At the DFT-HSE06 level, an O vacancy with added Se near the interface of amorphous SiO2 on amorphous InGaZnO4 (model 2) (1.2 Å into the amorphous InGaZnO4 from interface 1) (remark: one site in one model; includes a wider rearrangement of the stack; not checked against measurements) shows an E$_{b}$(Se) at constant q = +1 (vs. free Se atom, E$_{b}$ > 0 means bound) of 2.83 eV.
At the r2SCAN+rVV10//rev-vdW-DF2 level, IrCl(CO)$_{2}$ adsorbate on IrSi(011) with Si termination, indexed with axes b < a < c (remark: the same calculation in rev-vdW-DF2 missed its lab check) shows an energy of formation from Ir(s), CH$_{4}$(g), H$_{2}$O(g), HCl(g) and H$_{2}$(g) of 1.70 eV.
According to optB88-vdW//rev-vdW-DF2, an adlayer of atomic C on Al-terminated γ-TiAl(110) (1.37 nm² cell) (remark: not checked against measurements; the surface itself rearranges; lies above a mixture of thinner and denser layers in rev-vdW-DF2) has an average formation energy per adsorbate at a coverage of 4.4 nm⁻², relative to gas-phase CH$_{4}$ and H$_{2}$ of 1.32 eV and an average formation energy per adsorbate at a coverage of 6.6 nm⁻², relative to gas-phase CH$_{4}$ and H$_{2}$ of 1.29 eV.
According to r2SCAN+rVV10//rev-vdW-DF2, the step N$_{2}$H$_{4}$* + Br* → NH$_{2}$NH* + HBr* on Mo(110) with a preadsorbed Br coverage of 5.3 nm⁻² (1.12 nm² of surface per periodic cell) (remark: the same calculation in rev-vdW-DF2 missed its lab check on clean surfaces' barriers; the layer rearranges into a higher form than its reference, and a lower one may exist; a lower minimum lies just before the saddle) has an activation barrier with respect to the separately adsorbed reactants of 1.89 eV.
At the LC-ωPBE-D3(BJ)/SMD//B3LYP-D4 level, the aqueous cleavage of the Si-O bond of Si(CH(CH3)2)(OH)2-OSiH3 (a cluster model of a low-k film or a silane's monolayer) by HF (3 extra explicit H2O, [etchant] = 1 M, associative pathway) (remark: this method missed its lab check; in ωB97M-V/SMD it lies below a neighboring minimum, so is no barrier from that side) shows a relative Gibbs energy of TS2 (hydrogen transfer, 25 °C, separated reactants as zero) of 58.1 kJ/mol.
At the HISS level, near-interfacial H_i defect in an a-HfO$_{2}$/a-In$_{2}$O$_{3}$ stack (host a-HfO$_{2}$, depth from interface 2: 3.0 Å, bonded neighbors: 1 O at q = +1, 3 Hf at q = -1, Fermi level: VBM of a-In$_{2}$O$_{3}$, reservoir: H$_{2}$ molecules) (remark: one site in one model; not checked against measurements) shows a defect formation energy in charge state +1 of -3.26 eV.
According to HSE06 ΔSCF on r2SCAN+rVV10 geometries, an O atom (bonded to H and C) of intact adsorbed acetic acid on clean GaAs(110) surface (areal coverage of 0.74 per square nanometer) (remark: its lab check passed, but had no case like this; less sure, as electrons probably drifted into a level that the hole pulls down) has an O 1s BE (vs. E$_{vac}$ of the adsorbate-free surface, one-point calibration to experiment) of 539.01 eV.
According to transition-state theory on r2SCAN+rVV10, the etch step (*Si)SiCl3 + Cl(g) → *Si• + SiCl4(g) (Cl• breaking the last Si-Si back bond; once the site has reacted with 2 Cl2) on mono-Cl-terminated Si(100)-(2×1) (one Cl bonded to each dimer atom) (simulation cell with a 1.18 nm² cross-section parallel to the surface) (remark: this method missed its lab check on barriers; includes the strain of a crowded layer; semilocal DFT tends to lower or remove radicals' barriers; without the halogen atom's spin-orbit coupling) has a log10 of the rate per empty site in s⁻¹ for gas-phase reactant at 1 Torr crossing the barrier at 25 °C of 3.2, a log10 of the rate per empty site in s⁻¹ for gas-phase reactant at 1 Torr crossing the barrier at 250 °C of 3.7 and a log10 of the rate per empty site in s⁻¹ for gas-phase reactant at 1 Torr crossing the barrier at 600 °C of 4.0.
According to ωB97X-D3(BJ), the prereactive complex for Mo(CO)₅(g) + SiH₃NHSiH₃(g) → MoH(N(SiH₃)₂)(CO)₅(g) (singlet; second reactant: a molecular model of an imide bridge; surface modeled: silicon nitride) has an entropy change from the isolated reactants at 298 K and 1 bar of -193.5 J/(mol K) and a sum of Hirshfeld charges on the atoms of the first reactant of -0.11 e.
According to r2SCAN + T-matrix and Boltzmann transport, substitutional vanadium on the silicon site in zinc blende GeSi (ordered cell, 1 × 10²⁰ defects per cm³, each with charge -1 and 2 unpaired electrons, no phonon scattering by free carriers) (remark: this method missed its lab check on dopants that give free carriers; leaves out scattering by the defect's spin or reorientation; the real, disordered material conducts heat much less well) has an average phonon-defect scattering rate at 0.5 THz of 0.026 ns⁻¹, an average phonon-defect scattering rate at 1 THz of 0.46 ns⁻¹, an average phonon-defect scattering rate at 1.5 THz of 3.1 ns⁻¹, an average phonon-defect scattering rate at 2 THz of 20 ns⁻¹, an average phonon-defect scattering rate at 3 THz of 130 ns⁻¹ and an average phonon-defect scattering rate at 4 THz of 71 ns⁻¹.
At the r2SCAN + a Boltzmann size-effect model level, SrCu$_{2}$Ga [R$\bar{3}$m] (J ⟂ [$\bar{1}$2$\bar{1}$0] within the (10$\bar{1}$1) surface plane, single crystal, Fuchs-Sondheimer-type diffuse surfaces with p = 0) (remark: not checked against measurements; its bulk resistivity comes from a calculation that missed its lab check) shows a resistivity of a 5 nm wide square wire at 295 K of 221 μΩ·cm, a resistivity of a 10 nm wide square wire at 295 K of 151 μΩ·cm and a resistivity of a 20 nm wide square wire at 295 K of 114 μΩ·cm.
According to harmonic transition-state theory on optB88-vdW//rev-vdW-DF2, dissociation of adsorbed SiF$_{2}$N(CH$_{3}$)$_{2}$ into SiFN(CH$_{3}$)$_{2}$* and F* on Si-terminated t-WSi$_{2}$(112) (tetragonal) (remark: the same calculation in rev-vdW-DF2 missed its lab check on barriers; a lower minimum than the products' lies just after the saddle) has a log10 k$_{b}$ (s⁻¹ per site, unit coverages) at 300 °C of 9.4.